First-principles data

| Formula | Symmetry | Case | Functional | Surface energy γ [J/m2] |
|---|---|---|---|---|
| NiPS | P213, cubic | (110) face, S termination above Ni2PS | r²SCAN | 0.89 |